Calculations on the (101) Ga2TeS2 surface in I41md (outermost layer a half-occupied layer of Te, subsurface S and, on the other side, outermost layer a half-occupied layer of Te, subsurface Ga) with r2SCAN+rVV10 yield a mean surface energy of 0.73 J/m² and a mean tensile surface stress averaged over directions of 0.0 N/m.

Calculations on the (010) surface of MoP4 in C2/c (ending in 2 P over Mo and, on the other side, ending in 2 P over 2 P) with r2SCAN yield a mean surface energy of 1.34 J/m² and a mean tensile surface stress averaged over directions of -0.2 N/m.

Calculations on the (001) CrCaOTe2 surface in C2/m (outermost layer Te, subsurface Ca and, on the other side, outermost layer Te, subsurface Cr) with r2SCAN yield a mean surface energy of 0.32 J/m² and a mean tensile surface stress averaged over directions of 0.7 N/m.

Calculations on the (001) Rh2LaB2C surface in I4/mmm (outermost layer LaC, subsurface B and, on the other side, outermost layer B, subsurface 2 Rh) with r2SCAN yield a mean surface energy of 1.83 J/m² and a mean tensile surface stress averaged over directions of 1.6 N/m.

With r2SCAN, we obtain for the (100) Al6RhLa surface in P4/mmm (outermost layer LaRhAl2, subsurface 4 Al and, on the other side, outermost layer 4 Al, subsurface LaRhAl2) a mean surface energy of 1.37 J/m² and a mean tensile surface stress averaged over directions of 1.5 N/m.

With r2SCAN, we obtain for the (110) surface of Hg2ZnO3 in Cmc21 (ending in HgZnO over O and, on the other side, ending in O over 2 Hg) a mean surface energy of 0.62 J/m² and a mean tensile surface stress averaged over directions of -1.4 N/m.

With r2SCAN, we obtain for the (110) Zn5V4 surface in I4/mmm (outermost layer V2Zn, subsurface V2Zn and, on the other side, outermost layer 3 Zn, subsurface V2Zn) a mean surface energy of 1.66 J/m² and a mean tensile surface stress averaged over directions of 0.7 N/m.

With r2SCAN, we obtain for the (111) Cr4ZnCuSe8 surface in F-43m (outermost layer a half-occupied layer of Cr, subsurface Cu and, on the other side, outermost layer a half-occupied layer of Cr, subsurface Zn) a mean surface energy of 0.78 J/m² and a mean tensile surface stress averaged over directions of -0.3 N/m.

Calculations on the (001) NiMgO2 surface in P4/mmm (outermost layer NiO, subsurface MgO and, on the other side, outermost layer MgO, subsurface NiO) with r2SCAN+U yield a mean surface energy of 1.15 J/m², a filled surface states above valence top of 0.27 eV, an empty surface states below conduction bottom of 0.28 eV and a mean tensile surface stress averaged over directions of 3.5 N/m.

With r2SCAN, we obtain for the (001) PdNiFe2N surface in P4/mmm (outermost layer NiPd, subsurface Fe2N and, on the other side, outermost layer Fe2N, subsurface NiPd) a mean surface energy of 1.80 J/m² and a mean tensile surface stress averaged over directions of 2.0 N/m.

Calculations on the (100) V7S8 surface in P-1 (outermost layer 2 S, subsurface 4 V, 2 S, 2 S and V and, on the other side, outermost layer 2 S, subsurface 2 V) with r2SCAN yield a mean surface energy of 1.13 J/m² and a mean tensile surface stress averaged over directions of 0.3 N/m.

Calculations on the (001) In2CoFeLa6 surface in I4mm (outermost layer Fe, subsurface La4Co and, on the other side, outermost layer La2In2, subsurface La4Co) with r2SCAN yield a mean surface energy of 0.75 J/m² and a mean tensile surface stress averaged over directions of 1.0 N/m.

Calculations on the (110) SnMgCu2Te4 surface in I-4 (outermost layer a half-occupied layer of Te, subsurface CuMg and, on the other side, outermost layer a half-occupied layer of Te, subsurface Te and CuSn) with r2SCAN+rVV10 yield a mean surface energy of 0.61 J/m² and a mean tensile surface stress averaged over directions of 0.7 N/m.

With r2SCAN, we obtain for the (0001) surface of WRu7 in P-6m2 (ending in 4 Ru over WRu3 and, on the other side, ending in WRu3 over 4 Ru) a mean surface energy of 2.78 J/m² and a mean tensile surface stress averaged over directions of 2.8 N/m.

With r2SCAN, we obtain for the (111) ordered Mg0.5Zn0.5Ag surface in Fm-3m (outermost layer Ag, subsurface Zn and, on the other side, outermost layer Mg, subsurface Ag) a mean surface energy of 1.11 J/m² and a mean tensile surface stress averaged over directions of 1.3 N/m.

Calculations on the (10-10) surface of EuCdSn in P63mc (ending in CdSn over CdSn and, on the other side, ending in 2 Eu over CdSn) with r2SCAN yield a mean surface energy of 1.04 J/m² and a mean tensile surface stress averaged over directions of 0.2 N/m.